DFT results

crystal & case & method & remark & result \\
\hline
Gd,F-codoped polar orthorhombic Hf$_{0.5}$Zr$_{0.5}$O$_2$ (Pca2₁) with Gd on 3.12% of cation sites and F on 1.56% of anion sites & stress-free, one quasi-random Zr16Hf15GdO63F cell, uniform polarization reversal through the tetragonal structure & HSE06 on r2SCAN+rVV10 geometries & 4f levels left out & calculated band gap E$_g$ (at the transition state) 6.0 eV \\
(110)-oriented SrTiO$_3$/BaZrO$_3$ perovskite superlattice & 3 and 1 cation planes in turn, stress-free, space group Pmc21 & HSE06 on r2SCAN+rVV10 geometries & not checked against measurements & calculated band gap E$_g$ 3.7 eV \\
double-layer α-In$_2$Se$_3$ with an AbBcA lower layer (4-fold side down) and a BaCcB upper layer (4-fold side up) & under a vertical pressure of 4 GPa, sites lettered from the bottom, anions in capitals & rev-vdW-DF2 & not checked against measurements; a layer's own planes slip at some shifts, so it may keep its form only by symmetry & calculated band gap E$_g$ 0.2 eV \\
Pca2₁ ZrO$_2$ with Zn on 3.12% and W on 3.12% of the cation sites & stress-free, one quasi-random Zr30ZnWO64 cell & HSE06 & not checked against measurements & calculated band gap E$_g$ (counting any defect levels) 4.1 eV \\
antiparallel bilayer of WSi2N4 on MoSi2N4 in AbBcBbA BaAcAaB stacking & sites lettered from the bottom, anions in capitals, strained to a common lattice & HSE06 on r2SCAN+rVV10 geometries & not checked against measurements & calculated band gap E$_g$ 2.1 eV \\
zinc-blende GaN co-doped with 2.08% Mg on the cation sublattice and 2.08% O on the anion sublattice & stress-free, one quasi-random Ga47MgN47O cell & HSE06 on r2SCAN+rVV10 geometries & this method missed its lab check & calculated band gap E$_g$ (counting any defect levels) 3.0 eV \\
wurtzite GaN with 8.33% Zn and 8.33% Ti on the cation sublattice & (0001) film at -2% biaxial strain, one quasi-random Ga40Zn4Ti4N48 cell & HSE06 on r2SCAN+rVV10 geometries & this method missed its lab check & calculated band gap E$_g$ (counting any defect levels) 2.6 eV \\
wurtzite AlN with 16.7% Mg and 16.7% Si on the cation sublattice & (0001) film at -3% biaxial strain, one quasi-random Al32Mg8Si8N48 cell & r2SCAN+rVV10 & the same calculation in HSE06 missed its lab check & calculated band gap E$_g$ (counting any defect levels) 3.6 eV \\
layered hexagonal (held flat) GaN with La on 8.33% of the cation sites & clamped to the wurtzite phase's (0001) plane at 0% biaxial strain, one quasi-random Ga44La4N48 cell & HSE06 on r2SCAN+rVV10 geometries & this method missed its lab check & calculated band gap E$_g$ (counting any defect levels) 2.8 eV \\
ZrO$_2$ in the monoclinic P21/c phase, La substituting on 12.5% of cation sites and F on 6.25% of anion sites & stress-free, one quasi-random Zr28La4O60F4 cell & HSE06 on r2SCAN+rVV10 geometries & not checked against measurements & calculated band gap E$_g$ (counting any defect levels) 5.5 eV \\
wurtzite-structure AlN with 8.33% of its cation sites occupied by Yb & stress-free, one quasi-random Al44Yb4N48 cell & HSE06 on r2SCAN+rVV10 geometries & this method missed its lab check; 4f levels left out & calculated band gap E$_g$ (counting any defect levels) 5.1 eV \\
Ge-substituted Pca2₁ ZrO$_2$, 6.25% of cation sites & clamped to the polar phase's (001) plane at -2% biaxial strain, in its own lowest orientation, one quasi-random Zr30Ge2O64 cell & r2SCAN+rVV10 & not checked against measurements & calculated band gap E$_g$ (counting any defect levels) 4.2 eV \\
ZrO$_2$:Sc (Pca2₁, 6.25% cation-site substitution, 1.56% of O sites vacant for charge balance) & stress-free, one quasi-random Zr30Sc2O63 cell, uniform polarization reversal with the polar and spacer layers swapping roles & HSE06 on r2SCAN+rVV10 geometries & - & calculated band gap E$_g$ (at the transition state) 5.3 eV \\
wurtzite-type GaN & stress-free & G0W0@r2SCAN on r2SCAN+rVV10 geometries & the same calculation in HSE06 missed its lab check & calculated band gap E$_g$ 3.6 eV \\
ZrO$_2$ in the tetragonal P42/nmc phase with 6.25% silicon substitution on the cation sublattice & stress-free, one quasi-random Zr30Si2O64 cell & HSE06 on r2SCAN+rVV10 geometries & not checked against measurements & calculated band gap E$_g$ (counting any defect levels) 5.7 eV \\
monoclinic (P21/c) ZrO2 with Si on 6.25% of the cation sites, with the dopants filling adjacent cation planes in turn, normal to the polar phase's b axis & stress-free, Zr30Si2O64 cell & r2SCAN+rVV10 & not checked against measurements; the monoclinic phase is strongly distorted & calculated band gap E$_g$ (counting any defect levels) 4.4 eV \\